Q: What does r2SCAN+U give for NaCaMg$_{4}$Cr$_{4}$Si$_{5}$O$_{20}$(AsO$_{4}$) [I$\bar{4}$c2, No. 120]?
A: The mass per unit volume is 3.93 g/cc and the E$_{hull}$ (compound itself excluded from the hull) is 47 meV per atom.

Q: What does DFT (r2SCAN) give for Li$_{2}$NbF$_{6}$ [P$\bar{3}$1m, No. 162]?
A: The mass per unit volume is 3.79 g/cc, the E$_{hull}$ (compound itself excluded from the hull) is 2 meV per atom and the E$_{coh}$ is 4.91 eV atom⁻¹.

Task: estimate the DFT (r2SCAN) result for Ni$_{8}$Ge$_{7}$Si [Pm, No. 6].
Answer: mass per unit volume 7.96 g/cc, E$_{hull}$ (compound itself excluded from the hull) 11 meV per atom, E$_{coh}$ 4.60 eV atom⁻¹ and electronic density of states at the Fermi level N(E$_{F}$) 0.27 per eV per atom

Task: estimate the r2SCAN+U+rVV10 result for rhombohedral CrCl$_{3}$ [R$\bar{3}$, No. 148].
Answer: mass per unit volume 2.96 g/cc and E$_{hull}$ (compound itself excluded from the hull) -293 meV per atom
Experiment gives CrCl3 (hexagonal) a density of 2.87 g/cm³ (298 K).

Q: What does r2SCAN+rVV10 give for Li2MgSiTe4 [I-4]?
A: The mass per unit volume is 3.95 g/cc, the E$_{hull}$ (compound itself excluded from the hull) is 17 meV per atom and the E$_{coh}$ is 3.21 eV atom⁻¹.

Q: What does DFT (r2SCAN) give for antifluorite K$_{2}$Se?
A: The mass per unit volume is 2.30 g/cc, the E$_{hull}$ (compound itself excluded from the hull) is -191 meV per atom and the E$_{coh}$ is 2.71 eV atom⁻¹.
Measurements on K2Se (Fm-3m) find a density of 2.29 g/cm³ and a cohesive energy of 2.7 eV per atom (heats of formation).

Q: What does DFT (r2SCAN) give for Fe$_{3}$Pd [P4/nmm, No. 129]?
A: The mass per unit volume is 8.87 g/cc, the E$_{hull}$ (compound itself excluded from the hull) is 25 meV per atom, the E$_{coh}$ is 4.57 eV atom⁻¹ and the electronic density of states at the Fermi level N(E$_{F}$) is 0.69 per eV per atom.

Task: estimate the DFT (r2SCAN) result for Hf$_{4}$Zr$_{8}$C$_{8}$S$_{5}$ [R3m, No. 160].
Answer: mass per unit volume 7.47 g/cc, E$_{hull}$ (compound itself excluded from the hull) 65 meV per atom, E$_{coh}$ 7.21 eV atom⁻¹ and electronic density of states at the Fermi level N(E$_{F}$) 0.32 per eV per atom

Q: What does DFT (PBEsol) give for T2-MgAl$_{2}$C$_{2}$?
A: The mass per unit volume is 2.98 g/cc.

Task: estimate the DFT (r2SCAN) result for NaNdS$_{2}$ [R$\bar{3}$m, No. 166].
Answer: mass per unit volume 3.93 g/cc and E$_{hull}$ (compound itself excluded from the hull) -88 meV per atom

Q: What does r2SCAN+U give for Fe$_{2}$GaV$_{3}$O$_{12}$ [P$\bar{1}$, No. 2]?
A: The mass per unit volume is 3.78 g/cc and the E$_{hull}$ (compound itself excluded from the hull) is 3 meV per atom.

Q: What does DFT (r2SCAN) give for LiZr3Zn2N [Fd-3m]?
A: The mass per unit volume is 6.26 g/cc, the E$_{hull}$ (compound itself excluded from the hull) is 51 meV per atom, the E$_{coh}$ is 4.50 eV atom⁻¹ and the electronic density of states at the Fermi level N(E$_{F}$) is 0.56 per eV per atom.

Task: estimate the DFT (r2SCAN) result for Co$_{3}$Ga$_{2}$ [P4/mmm, No. 123].
Answer: mass per unit volume 9.06 g/cc, E$_{hull}$ (compound itself excluded from the hull) 18 meV per atom, E$_{coh}$ 4.08 eV atom⁻¹ and electronic density of states at the Fermi level N(E$_{F}$) 0.51 per eV per atom

Q: What does r2SCAN+rVV10 give for LiMg$_{6}$InO$_{8}$ [I4/mmm, No. 139]?
A: The mass per unit volume is 4.30 g/cc, the E$_{hull}$ (compound itself excluded from the hull) is 25 meV per atom and the E$_{coh}$ is 5.12 eV atom⁻¹.

Q: What does DFT (r2SCAN) give for TaCoB [Pnma, No. 62]?
A: The mass per unit volume is 12.91 g/cc, the E$_{hull}$ (compound itself excluded from the hull) is 42 meV per atom, the E$_{coh}$ is 6.83 eV atom⁻¹ and the electronic density of states at the Fermi level N(E$_{F}$) is 0.63 per eV per atom.

Task: estimate the hybrid DFT (HSE06) result for Ca$_{7}$Cu$_{8}$NiO$_{16}$ [Pmm2, No. 25].
Answer: mass per unit volume 4.89 g/cc and E$_{hull}$ (compound itself excluded from the hull) 50 meV per atom

Q: What does r2SCAN+U give for Lu$_{2}$Ni$_{2}$O$_{7}$ [Fd$\bar{3}$m, No. 227]?
A: The mass per unit volume is 8.45 g/cc and the E$_{hull}$ (compound itself excluded from the hull) is 33 meV per atom.

Task: estimate the DFT (r2SCAN) result for GdBiV$_{5}$O$_{14}$(PO$_{4}$) [P1, No. 1].
Answer: mass per unit volume 3.98 g/cc, E$_{hull}$ (compound itself excluded from the hull) 67 meV per atom and E$_{coh}$ 5.74 eV atom⁻¹

Q: What does DFT (r2SCAN) give for LiScTe2 [P-3m1]?
A: The mass per unit volume is 4.90 g/cc, the E$_{hull}$ (compound itself excluded from the hull) is -45 meV per atom and the E$_{coh}$ is 3.93 eV atom⁻¹.

Task: estimate the DFT (r2SCAN) result for Ni$_{2}$RuRe$_{3}$O$_{12}$ [Cmmm, No. 65].
Answer: mass per unit volume 8.40 g/cc, E$_{hull}$ (compound itself excluded from the hull) 39 meV per atom, E$_{coh}$ 5.52 eV atom⁻¹ and electronic density of states at the Fermi level N(E$_{F}$) 0.12 per eV per atom

Task: estimate the r2SCAN+rVV10 result for PtBi$_{2}$ [P31m, No. 157].
Answer: mass per unit volume 13.05 g/cc, E$_{hull}$ (compound itself excluded from the hull) 51 meV per atom, E$_{coh}$ 3.96 eV atom⁻¹ and electronic density of states at the Fermi level N(E$_{F}$) 0.30 per eV per atom
When PtBi2 (pyrite, Pa-3) is measured, the density is 13.526 g/cm³ (298 K).

Q: What does DFT (r2SCAN) give for Fe$_{3}$(BO$_{3}$)$_{2}$ [Pnnm, No. 58]?
A: The mass per unit volume is 4.41 g/cc, the E$_{hull}$ (compound itself excluded from the hull) is 93 meV per atom and the E$_{coh}$ is 5.80 eV atom⁻¹.

Task: estimate the DFT (r2SCAN) result for thortveitite-type Sc$_{2}$Si$_{2}$O$_{7}$.
Answer: mass per unit volume 3.39 g/cc, E$_{hull}$ (compound itself excluded from the hull) -31 meV per atom and E$_{coh}$ 6.83 eV atom⁻¹
In experiments on it, the density is 3.3 g/cm³ (thortveitite).

Q: What does DFT (r2SCAN) give for CaY$_{6}$ThC$_{10}$ [Pm, No. 6]?
A: The mass per unit volume is 5.18 g/cc, the E$_{hull}$ (compound itself excluded from the hull) is 40 meV per atom, the E$_{coh}$ is 6.45 eV atom⁻¹ and the electronic density of states at the Fermi level N(E$_{F}$) is 0.32 per eV per atom.

Task: estimate the DFT (r2SCAN) result for MgGa$_{5}$O$_{8}$ [F$\bar{4}$3m, No. 216].
Answer: mass per unit volume 5.58 g/cc, E$_{hull}$ (compound itself excluded from the hull) 117 meV per atom, E$_{coh}$ 4.84 eV atom⁻¹ and electronic density of states at the Fermi level N(E$_{F}$) 0.09 per eV per atom

Q: What does r2SCAN+rVV10 give for KYTe$_{2}$ [R$\bar{3}$m, No. 166]?
A: The mass per unit volume is 4.55 g/cc, the E$_{hull}$ (compound itself excluded from the hull) is -161 meV per atom and the E$_{coh}$ is 4.23 eV atom⁻¹.

Task: estimate the DFT (r2SCAN) result for Sr$_{3}$Ir$_{8}$PbGe$_{6}$Si$_{2}$ [P4mm, No. 99].
Answer: mass per unit volume 11.14 g/cc, E$_{coh}$ 5.52 eV atom⁻¹ and electronic density of states at the Fermi level N(E$_{F}$) 0.267 per eV per atom

Task: estimate the r2SCAN+rVV10 result for La3SnO2 [I4/mmm].
Answer: mass per unit volume 6.69 g/cc, E$_{hull}$ (compound itself excluded from the hull) 14 meV per atom, E$_{coh}$ 6.09 eV atom⁻¹ and electronic density of states at the Fermi level N(E$_{F}$) 0.35 per eV per atom

Q: What does DFT (r2SCAN) give for YHf$_{3}$N$_{4}$ [P6$_{3}$/mmc, No. 194]?
A: The mass per unit volume is 11.55 g/cc, the E$_{hull}$ (compound itself excluded from the hull) is 39 meV per atom, the E$_{coh}$ is 7.20 eV atom⁻¹ and the electronic density of states at the Fermi level N(E$_{F}$) is 0.28 per eV per atom.

Q: What does DFT (r2SCAN) give for spinel CdCr$_{2}$O$_{4}$ [Fd$\bar{3}$m, No. 227]?
A: The mass per unit volume is 5.84 g/cc, the E$_{hull}$ (compound itself excluded from the hull) is -32 meV per atom and the E$_{coh}$ is 4.90 eV atom⁻¹.
In the lab, CdCr2O4 (Fd-3m) shows a density of 5790 kg/m³.

Task: estimate the DFT (r2SCAN) result for Ta6Ni16Ge3Si4 [I4/mmm].
Answer: mass per unit volume 11.07 g/cc, E$_{hull}$ (compound itself excluded from the hull) 4 meV per atom, E$_{coh}$ 5.77 eV atom⁻¹ and electronic density of states at the Fermi level N(E$_{F}$) 0.63 per eV per atom

Task: estimate the DFT (r2SCAN) result for Zn3Ga [P63/mmc].
Answer: mass per unit volume 7.09 g/cc, E$_{hull}$ (compound itself excluded from the hull) 71 meV per atom, E$_{coh}$ 1.74 eV atom⁻¹ and electronic density of states at the Fermi level N(E$_{F}$) 0.26 per eV per atom